With PBE0@PBE, we obtain for Hg₃K₂S₈Si₂ [C2, #5] a calculated minimum direct band gap of 3.870 eV.

With PBEsol, we obtain for a two-dimensional structure of GaSe (gallium selenide) (lattice parameters set to GaS values) a calculated band-gap energy of 2.0 eV.